Calculated properties

| crystal | space group | case | theory | remark | result |
|---|---|---|---|---|---|
| monoclinic ZrO2 | P21/c | Tc on Zr's site, net spin 3 μB at charge 0 and 2 μB at charge -1 | HISS | such values missed their lab check | vertical optical emission energy, conduction band to defect, charge 0 before capture 0.87 eV; vertical absorption energy for exciting an electron from the defect at charge -1 to the conduction band 2.72 eV |
| Ir(CH₂CHCH₂)₃* dissociation to Ir(CH₂CHCH₂)₂(CH₂CCH₂)* + H* on CO/Ir(211) with 7.7 CO species/nm² | - | 1.82 nm² cell | harmonic transition-state theory on r2SCAN+rVV10//rev-vdW-DF2 | the same calculation in rev-vdW-DF2 missed its lab check on clean surfaces' barriers; any barrier to entering the layer is left out; may be too fast, as any rise to the separated fragments isn't counted | log10 of the reactive sticking coefficient at 300 °C, neglecting site blocking by the layer 0.0 |
| clean AlN(11-20) | - | reaction Zn(C2H5)2(g) → ZnC2H5* + C2H5* (dissociative adsorption; ZnC2H5 goes to the N atom and C2H5 to the Al atom) at two bonded surface atoms (bare Al and bare N), 1.07 nm² cell | r2SCAN+rVV10 | - | ΔE_ZPE for reactant adsorption before reaction 0.01 eV |
| bare rutile TiO2(110) | - | surface Ti atom (bonded to 5 O, and to O of the adsorbate; 1.3 Å below the adsorbate-free surface's top heavy atom) beside reacted MoO2Cl2 (split into ClMoO2 (on O and Ti) and Cl (on Ti)), coverage 0.87 per nm² | PBEsol ΔSCF on r2SCAN+rVV10 geometries | its lab check passed, but had no case like this; its calibration, in a metal, may not carry over; other products may be lower; less sure for a transition metal in a compound | Ti 2p3/2 binding energy (referenced to the vacuum level of the adsorbate-free surface, calibrated to one measured line) 463.60 eV |
| amorphous mixed oxide of indium, gallium and zinc in the atomic proportions 2:3:1 | - | Zn atom (bonded to 4 O at 1.89 to 2.14 Å), defect-free, quenched sample 8 | r2SCAN with semicore states | such values missed their lab check; a learned potential made the glass | zinc-67 quadrupolar coupling C_Q 27.0 MHz |
| Rh_6 on clean α-MoO₃(010) | - | lowest form found, unreacted with the surface | PBEsol | the same calculation in r2SCAN+rVV10 missed its lab check; includes a change of depth between the clusters | energy to split into supported clusters of 4 and 2 atoms 0.42 eV |
| H-terminated Ge(110) (one H per top Ge) with 0.7 O per nm² adsorbed | - | reaction H2O(g) → O(surface) + H2(g), 1.36 nm² cell | RPBE//r2SCAN+rVV10 | r2SCAN+rVV10 missed its lab check on metals | mean reaction energy between zero coverage and this coverage 0.09 eV |
| zinc-blende gallium monophosphide | - | Tc dopant on a Ga site, in its lowest form at each charge | HSE06 | not checked against measurements | variation in defect formation energy with Fermi level at the top of the valence band, charge state -1, isotropic volume change of -1.5% -21 meV; variation in defect formation energy with Fermi level at the top of the valence band, charge state -1, isotropic volume change of +1.5% 20 meV; E_f(ε) − E_f(0) for charge state q = -1 with EF at the VBM, biaxial strain ε = -2% in the (001) plane, most favorable orientation -174 meV; E_f(ε) − E_f(0) for charge state q = -1 with EF at the VBM, biaxial strain ε = +2% in the (001) plane, most favorable orientation -178 meV; E_form(ε = -1%) − E_form(ε = 0), uniaxial σ ∥ [110], q = -1, EF = EV, lowest-energy orientation -86 meV |
| homogeneous gas-phase protolytic reaction between SiF₄ and CH₃CH(CH₃)OH producing SiF₃OCH(CH₃)₂ and HF | - | - | CCSD(T)//ωB97X-D3(BJ) | - | reaction enthalpy ΔHr (298 K) 26.7 kJ mol⁻¹ |
| ionizing electron–FeBr(CO)₃ collision producing FeBr(CO)₂ + CO⁺ + 2e in the gas phase | - | - | CCSD(T)//ωB97X-D3(BJ) | not checked against measurements; some of this molecule's thresholds have a large triples correction; a ground state's spin is unsure | Eth (thermochemical, 0 K) 15.03 eV |
| orthorhombic strontium bismuth tantalum oxide | Cmc2₁ | B dopant on a Ta site, in the growth that favours it most, with chemical potentials relative to the elements of -5.16 eV for B and -8.81 eV for Ta | r2SCAN with HSE06 band edges | not checked against measurements | ΔEf(q = +3) with the Fermi energy at the VBM 0.21 eV; ΔEf(q = +2) with the Fermi energy at the VBM 1.15 eV; ΔEf(q = +1) with the Fermi energy at the VBM 2.31 eV; ΔEf(q = -2) with the Fermi energy at the VBM 6.06 eV; defect formation energy E^f for a mid-gap Fermi level 2.29 eV |
| hexagonal lanthanum sesquioxide | P3̄m1 | F dopant on an O site neighboring a N dopant on an O site, charge -1, spin 1/2, on the O site with 6 La at a mean 2.73 Å and the O site with 4 La at a mean 2.39 Å, about Cs symmetry, nucleus: O with 4 La at 2.32 to 2.46 Å, 2.46 Å from the atom with the most spin, mean of 2 alike | PBEsol on HSE06 geometries | this charge is never the stable one; the defect's images may have set the spin's place; the sign means little, as η is near 1 | ¹⁷O quadrupole coupling constant 0.88 MHz |
| monolayer H-MoTe2 on a polar monolayer of CuGaP2Se6 | - | √3×√3 on 1×1 cells, rotated by 30°, the polar layer strained to fit, the polar layer's dipole away from H-MoTe2, which lies on its side without the Cu | optB86b-vdW | not checked against measurements; the polarity is only the starting one, as the polar layer doesn't keep both; sensitive to the choice of valence shells | interlayer binding energy per unit area 24.54 meV/Å^2; interlayer separation measured between the facing planes of atoms 3.330 Å |
| barium-doped Hf₀.₅Zr₀.₅O₂, antipolar orthorhombic phase (Pbca), 6.25% of cation sites doped, 3.12% of oxygen sites vacant as compensation | - | clamped to the polar phase's (001) plane at +2% biaxial strain, in its own lowest orientation, one quasi-random Hf15Zr15Ba2O62 cell | HSE06 on r2SCAN+rVV10 geometries | not checked against measurements | energy relative to the polar o-phase (Pca2_1) film -27.7 meV per formula unit |
| reaction Ru(EtCp)(dmpd)* → Ru(EtCp)* + dmpd* on Ru(10-15) precovered with 11.8 H per nm² | - | 1.69 nm² cell, dmpd: 2,4-dimethylpentadienyl | optB88-vdW//rev-vdW-DF2 | the same calculation in rev-vdW-DF2 missed its lab check on clean surfaces' barriers; the clean surface was searched harder than the layer | ΔETS relative to the clean surface (gas-phase reference for both) 1.73 eV |
| clean (001) face of HfO₂ in the monoclinic phase | - | surface Hf atom (bonded to 4 O and 2 H; 0.8 Å below the adsorbate-free surface's top heavy atom) beside reacted Si2H6 (split into H5Si2 (on Hf and O) and H (on Hf)), coverage 0.95 per nm² | r2SCAN ΔSCF on r2SCAN+rVV10 geometries | its lab check passed, but had no case like this; the surface is metastable, as it has a lower form; other products may be lower; less sure for a transition metal in a compound | EB(Hf 4f7/2) − EB(substrate Hf 4f7/2) -0.18 eV; initial-state contribution to the substrate-referenced hafnium 4f7/2 binding-energy shift -0.24 eV; final-state contribution to the Hf 4f7/2 core-level shift relative to the substrate peak 0.06 eV |
| elementary step SiHCl₃* → SiCl₃* + H* on the Si termination of tetragonal MoSi₂(112) at 8.1 nm⁻² Cl precoverage | - | 1.24 nm² cell | optB88-vdW//rev-vdW-DF2 | the same calculation in rev-vdW-DF2 missed its lab check on clean surfaces' barriers; the surface itself rearranges; the layer has a lower arrangement that the search missed; the layer rearranges into a higher form than its reference, and a lower one may exist; may include a further rebuilding of the surface | activation energy from the adsorbed reactant 2.49 eV |
| Mo3Si | Pm-3n | Ru on Mo's site | r2SCAN | - | Bader charge on Ru -0.61 e; local magnetic moment on Ru 0 μB; V_rel -1.5 Å3; shortest ruthenium-molybdenum distance 2.45 Å; shortest ruthenium-silicon distance 2.72 Å |
| interstitial Mo in low-density vitreous SiO₂ | - | charge 0, mean over cells' lowest sites | r2SCAN+rVV10 on r2SCAN geometries | not checked against measurements; the glass is a bond-switching model | solution energy relative to bulk Mo 4.73 eV; incorporation energy relative to an isolated Mo atom -1.26 eV |
| (101) surface of α-cristobalite SiO₂ with 4.9 Q³ silanols per nm² | - | reaction O-SiH3* + Me2NNH2 → O-SiH2(NHNMe2)* + H2 (co-reactant's ligand exchange; following O-H* + SiH3(NiPr2) → O-SiH3* + HNiPr2; the grafted Si is bonded to one O of the surface), 1.63 nm² cell | transition-state theory on RPBE//r2SCAN+rVV10 | r2SCAN+rVV10 missed its lab check on barriers | log10 of the reaction rate per free site (s⁻¹) from the gas phase at 1 Torr and 100 °C -17.0; log10 of the reaction rate per free site (s⁻¹) from the gas phase at 1 Torr and 200 °C -13.6; log10 of the reaction rate per free site (s⁻¹) from the gas phase at 1 Torr and 300 °C -11.4; log10 of the reaction rate per free site (s⁻¹) from the gas phase at 1 Torr and 400 °C -9.8; log10 of the first-order rate constant in s⁻¹ for barrier crossing from the adsorbed state at 100 °C -6.0 |
| gaseous SnH2F | - | name: fluorodihydridotin | binary-encounter-Bethe (BEB) theory on G0W0 levels//ωB97X-D3(BJ) | not checked against measurements | electron-impact TICS at 10 eV 0.0859 Å²; electron-impact TICS at 12 eV 0.315 Å²; electron-impact TICS at 15 eV 0.951 Å²; electron-impact TICS at 20 eV 2.30 Å²; electron-impact TICS at 30 eV 4.14 Å²; electron-impact TICS at 50 eV 5.51 Å² |
| polar orthorhombic (Pca21) ZrO2 with Sr on 6.25% of the cation sites and compensating vacancies on 3.12% of the O sites | - | clamped to the polar phase's (001) plane at 0% biaxial strain, in its own lowest orientation, one quasi-random Zr30Sr2O62 cell | LDA | not checked against measurements | energy relative to the polar o-phase (Pca2_1) film 0.0 meV per formula unit |
| hydroxylated w-ZnO(0001) with a bridging OH density of 5.6 nm⁻² | - | band of the O-H stretch of weakly hydrogen-bonded OH bonded to three Zn (one mode per cell) at the reacting site after the step O-H* + SiMe3(NMe2) → O-SiMe3* + HNMe2, 1.1 nm² cell | PBEsol | the slab has an unscreened polarization field; the product may have lower forms | mean bond length ⟨r⟩ of the stretching bonds 0.973 Å |
| adsorbate-free Co (0001) facet | - | C atom (bonded to 3 H and C) of intact adsorbed EtI, coverage 1.19 per nm² | r2SCAN on r2SCAN+rVV10 geometries | at best metastable, as a reacted form is lower; the hole is probably overscreened in this small cell | C Bader charge (core-hole state, incl. hole charge) -1.13 e; screening electrons gained by the adsorbate with the core hole (Bader count, which overstates charge transfer) 0.57 |